1. Q³ α-cristobalite SiO2(101) surface (4.9 SiOH nm⁻²), band of the Si-O stretch of O bonded to Si and Y (the higher in wavenumber of 2 such; one mode per cell) at the reacting site before the step Y-O-H* + HfCl4 → Y-O-HfCl3* + HCl (earlier: YCp3 binds at O-H and loses Cp as CpH, then H2O replaces the grafted group's Cp with OH, releasing CpH (twice)), 1.6 nm² supercell: DFT-PBEsol (remark: one OH had gained or lost an atom beforehand, which the equation doesn't show) mean length of the stretching bonds 1.595 Å